DFT results

According to optB88-vdW//rev-vdW-DF2, the reaction Ni(tmeda)Cl2* + AlH(CH3)2* → Ni(tmeda)Cl* + AlH(CH3)2Cl* on Al-terminated NiAl(100) (tmeda: tetramethylethylenediamine) (remark: the same calculation in rev-vdW-DF2 missed its lab check; the barrier may be far too high, as the path may not begin at the reactant's lowest pose; only an estimate, as no saddle converged) has a transition-state energy relative to the separately adsorbed reactants of 0.31 eV.

At the r²SCAN+rVV10//rev-vdW-DF2 level, the Langmuir–Hinshelwood step HCOOH* + O* → HCOO* + OH* on the (110) surface of Mo precovered with 6.2 O per nm² (A = 1.12 nm²) (remark: the same calculation in rev-vdW-DF2 missed its lab check on clean surfaces' barriers; the layer rearranges into a higher form than its reference, and a lower one may exist) shows a transition-state energy relative to the separately adsorbed reactants of 0.24 eV.

At the r²SCAN+rVV10//rev-vdW-DF2 level, the reaction ZrCp2Cl2* + AlH2* → ZrCp2Cl* + AlH2Cl* on Al-terminated D023-ZrAl3(110) (remark: the same calculation in rev-vdW-DF2 missed its lab check; the path may rise further; only an estimate, as no saddle converged) shows a transition-state energy relative to the separately adsorbed reactants of 0.27 eV.

According to r²SCAN+rVV10//rev-vdW-DF2, RuCl2(CO)3* + O* → RuCl2(CO)2* + CO2* on Ru(0001) predosed to 10.1 O per nm² (1.59 nm² surface supercell) (remark: the same calculation in rev-vdW-DF2 missed its lab check on clean surfaces' barriers; the barrier may be too high, as the path starts above the reactants' lowest state; the barrier may be too low, as DFT didn't follow the whole path; a lower path may have been missed; DFT didn't follow the whole path) has a transition-state energy relative to the separately adsorbed reactants of 2.14 eV.